DFT (r2SCAN) run on O5 Sr2 Ti2(0 1 1) slab (space group Imma), O-terminated, with Sr, TiO2, O, Sr and TiO2 beneath and, on the other side, Ti-terminated, with O, Sr, TiO2, O, Sr and TiO2 beneath finished: γ_avg = 1.21 J/m^2, isotropic part of the mean tensile surface stress = -0.1 N/m